{"formula": "KNaSr2Cl6", "sg": "R3, no. 146", "case": "(10-10) in-plane biaxial strain of -0.8%", "xc": "DFT-r2SCAN", "energy relative to the unstrained cell [meV/atom]": 0.467, "mean in-plane stress, positive in tension [GPa]": -0.218}
{"formula": "ScNi5", "sg": "P6/mmm, no. 191", "case": "sheared by +2.25% between the [1-100] and [11-20] axes", "xc": "CHGNet 0.3.0 (machine-learned potential)", "energy relative to the unstrained cell [meV/atom]": 0.861, "shear stress [GPa]": 1.008}
{"formula": "sigma-Ta2Al", "sg": "P4_2/mnm, no. 136", "case": "(110) in-plane biaxial strain of +3.6%", "xc": "EAM (force field)", "energy relative to the unstrained cell [meV/atom]": 30.35, "mean in-plane stress, positive in tension [GPa]": 7.294}
{"formula": "Re3Ru", "sg": "Imm2, no. 44", "case": "-2.4% [001] uniaxial strain", "xc": "PET-OMat-S (machine-learned potential)", "energy relative to the unstrained cell [meV/atom]": 11.83, "uniaxial stress, positive in tension [GPa]": -10.53}
{"formula": "BaScAuTe3", "sg": "Cmcm, no. 63", "case": "(001) in-plane biaxial strain of -0.8%", "xc": "DFT-PBEsol", "energy relative to the unstrained cell [meV/atom]": 1.176, "mean in-plane stress, positive in tension [GPa]": -0.824}
{"formula": "BaSbAs2", "sg": "C2/m, no. 12", "case": "sheared by +6.75% between the [010] and [100] axes", "xc": "PET-OMAD-S (machine-learned potential)", "energy relative to the unstrained cell [meV/atom]": 11.02, "shear stress [GPa]": 1.782}
{"formula": "Bi2CN2O2", "sg": "P-3m1", "case": "+2.4% biaxial strain in the (10-10) plane", "xc": "DFT-PBEsol", "energy relative to the unstrained cell [meV/atom]": 7.708, "mean in-plane stress, positive in tension [GPa]": 3.418}
{"formula": "stannite Cu2HgGeS4", "sg": "I-42m, no. 121", "case": "(110) in-plane biaxial strain of -1%", "xc": "DFT-PBEsol", "energy relative to the unstrained cell [meV/atom]": 1.682, "mean in-plane stress, positive in tension [GPa]": -1.394}